First-principles data

a Si dangling bond (backed by two Si and one Ge) near the interface of SiO2 on Si0.5Ge0.5(001) strained to Si, 0.8 Å into the Si0.5Ge0.5 from interface 2, total charge 0, reaction: Si• + NH3 → Si-NH2 + H; HISS + transition-state theory with a kT/h prefactor (remark: one path at one site in one model; the bonds that change differ from those named; the released atom ends up bonded, not free; not checked against measurements); common logarithm of the forward rate coefficient in s⁻¹, with zero-point correction, at 125 °C: -7.7; common logarithm of the forward rate coefficient in s⁻¹, with zero-point correction, at 400 °C: 1.0; log10 of the ZPE-corrected reverse rate constant in s⁻¹ at 125 °C: 0.2; log10 of the ZPE-corrected reverse rate constant in s⁻¹ at 400 °C: 5.7
oxygen vacancy (V_O) in the vicinity of the SiO2/Si(001) interface, 0.0 Å into the Si from interface 1, total charge 0, reaction: among the atoms of Si-Si + HCl, a step that breaks Si-Si and Cl-H and forms Si-H, Si-H and Si-Cl; RPBE + transition-state theory with a kT/h prefactor (remark: one path at one site in one model; a more direct path may be much lower; not checked against measurements); common logarithm of the forward rate coefficient in s⁻¹, with zero-point correction, at 125 °C: -0.7; common logarithm of the forward rate coefficient in s⁻¹, with zero-point correction, at 400 °C: 5.1; log10 of the ZPE-corrected reverse rate constant in s⁻¹ at 125 °C: 6.3; log10 of the ZPE-corrected reverse rate constant in s⁻¹ at 400 °C: 9.3